With HSEsol, we obtain for AlNb₂Mo₂W (Cm, no. 8) a density of states within about 0.4 eV of the Fermi level of 0.579 states/eV per atom and an energy of mixing from AlNb2Mo3 and AlNb2W3 in the Cmmm structure of 5.189 meV/atom.

Calculations on Mn₂FeCoNi₈ (Fmmm, no. 69) with r2SCAN+rVV10 (remark: not the ground state) yield a density of states within about 0.4 eV of the Fermi level of 0.804 states/eV per atom, a spin polarisation near the Fermi level of -56.85 % and a largest spin moment on one atom of 3.611 μB.

With DFT-LDA, we obtain for Fe3Ni3SbAs2 (P-62m) (remark: not the ground state) a density of states within about 0.4 eV of the Fermi level of 0.946 states/eV per atom, a spin polarisation near the Fermi level of -49.75 % and a largest spin moment on one atom of 2.615 μB.

With N12, we obtain for Ta5WN6 (P-6) a density of states within about 0.4 eV of the Fermi level of 0.284 states/eV per atom.

Calculations on Zn₂SnPbSb₄ (I-4, no. 82) with r2SCAN meta-GGA yield a density of states within about 0.4 eV of the Fermi level of 0.097 states/eV per atom, a highest zone-centre vibration of the computed cell of 198.0 cm⁻¹ and an energy of mixing from ZnSnSb2 and ZnPbSb2 in the I-42d structure of 0.712 meV/atom.

Calculations on Y₂SnGe (Pm, no. 6) with GGA-PBEsol yield a density of states within about 0.4 eV of the Fermi level of 0.530 states/eV per atom, a highest zone-centre vibration of the computed cell of 200.2 cm⁻¹ and an energy of mixing from YSn and YGe in the Cmcm structure of 28.02 meV/atom.

Calculations on In₂B₅N₆P (R3m, no. 160) with GGA-PBEsol yield a density of states within about 0.4 eV of the Fermi level of 0.182 states/eV per atom, a shear modulus (Hill average) of 89.23 GPa, a Young's modulus (Hill average) of 234.4 GPa, an elastic constant C11 of 278.7 GPa, an elastic constant C12 of 154.5 GPa and an elastic constant C13 of 142.4 GPa.

Experiment gives unstrained MnN (θ, tetragonally distorted rocksalt, I4/mmm) an ordered moment of 3.3 μB (for Mn, 298 K, neutron powder diffraction). Calculations on theta-MnN ((001)-plane biaxial strain: +2.4%, cell clamped out of plane) with HSE06 hybrid DFT yield a density of states within about 0.4 eV of the Fermi level of 0.214 states/eV per atom, a highest zone-centre vibration of the computed cell of 556.6 cm⁻¹, a largest spin moment on one atom of 3.785 μB, an energy relative to the unstrained cell of 16.93 meV/atom and a mean in-plane stress, positive in tension of 10.96 GPa.

With HSE06 hybrid DFT, we obtain for Al₃N₂P (P3m1, no. 156) a density of states within about 0.4 eV of the Fermi level of 0.022 states/eV per atom, a shear modulus (Hill average) of 80.75 GPa, a Young's modulus (Hill average) of 204.6 GPa, an elastic constant C11 of 259.4 GPa, an elastic constant C12 of 83.22 GPa and an elastic constant C13 of 84.39 GPa.

Calculations on Ba₄ZnCd (Cmmm, no. 65) with r2SCAN meta-GGA yield a density of states within about 0.4 eV of the Fermi level of 0.957 states/eV per atom.

Calculations on NbVSe5 (C2) with r2SCAN meta-GGA yield a density of states within about 0.4 eV of the Fermi level of 0.371 states/eV per atom.

With r2SCAN meta-GGA, we obtain for Ba₂SrCu₃O₆ (C2/m, no. 12) (+2.4% biaxial strain parallel to (100)) (remark: doubtful: the average over energy may be far from the value at the Fermi level itself, and can even change the other way) a density of states within about 0.4 eV of the Fermi level of 0.218 states/eV per atom.